According to DFT-LDA, Pt on the Co site (Pt(Co)) (site 1 of 2) in rhombohedral calcium cobalt oxide Ca3Co2O6 (R-3c) (1 in 8) has a M_tot per cell of 10.99 μB and a largest atomic spin magnetic moment of 2.614 μB. At the MN12-SX level, trigonal cadmium antimonide CdSb2 (P-3m1) shows a density of states within about 0.4 eV of the Fermi energy of 0.382 states/eV per atom. At the PET-OMat-S (machine-learned potential) level, Nb3WMo2 (Cm) (remark: without LO-TO splitting) shows a highest phonon wavenumber at q = 0 (without LO–TO splitting) of 245 1/cm. According to DFT (PBEsol), tetragonal titanium rhodium nickel boride Ti2Rh4Ni2B (I4/mmm) has a cell volume per atom of 12.4 Å³/atom. According to DFT (PBEsol), tetragonal Zr-Pd-Zn compound ZrPd4Zn5 (P4/mmm) has a density of states within about 0.2 eV of the Fermi energy of 0.412 states/eV per atom. At the DFT (PBEsol) level, monoclinic ordered Cd0.25Hg0.25Zn0.5S0.75Se0.25 (Cm) shows a B0 of 65 GPa. At the DFT (PBEsol) level, a (100)-oriented tetragonal holmium iron boride HoFe2B2 surface (I4/mmm) (3.6 Å film) shows a WF of 3.06 eV. According to DFT (PBEsol), monoclinic K2NH5 (Cm) has a heat of formation of -0.29 eV atom⁻¹. At the WC level, a (001)-oriented tetragonal lanthanum cobalt boride LaCo4B4 surface (P4_2/n) (7.5 Å film) (remark: doubtful: it includes the strain energy of another functional's geometry) shows a surface energy σ of 2.76 J/m². According to DFT-LDA, a neutral Cu antisite on the Al site (Cu(Al)) in rhombohedral Pt-Cu-Al compound Pt2Cu2Al (R-3m) (35-atom cell) has a density of states within about 0.4 eV of the Fermi energy of 0.571 states/eV per atom. According to r2SCAN meta-GGA, orthorhombic cesium uranium titanium telluride CsUTiTe5 (Pmma) has a total magnetic moment per atom of 0.27 Bohr magnetons per atom. At the vdW-DF-cx level, trigonal BaFeS2O8 (P-3) shows a largest atomic spin magnetic moment of 3.594 μB.